Simulation summary

| Compound | Space group | Functional | Colour parameter L* | CIE a* | Colour coordinate b* | CIELAB chroma |
|---|---|---|---|---|---|---|
| Cu$_8$Ge$_2$As | Immm | DFT (r2SCAN) | 70 | 4 | -11 | 11 |
| YCoRuB2 | I-4m2 | DFT (r2SCAN) | 71 | -1 | 4 | 4 |
| barium palladium arsenide (BaPdAs) | I4$_1$md | r²SCAN+rVV10 | 68 | -3 | 10 | 11 |
| strontium gold aluminum germanide (Sr$_2$Au$_4$AlGe$_3$) | P-4m2 | DFT (r2SCAN) | 77 | 1 | 2 | 2 |
| titanium copper boride (TiCuB) | Cmcm | DFT (r2SCAN) | 76 | -1 | 2 | 2 |
| hafnium titanium indium carbide (HfTiInC) | P6$_3$mc | DFT (r2SCAN) | 77 | -1 | 5 | 5 |
| intermetallic Y$_5$ZrIr$_6$ | Immm | DFT (r2SCAN) | 74 | 8 | 15 | 17 |
| intermetallic Mg$_3$Pd$_7$ | C2/m | DFT (r2SCAN) | 82 | -1 | 3 | 3 |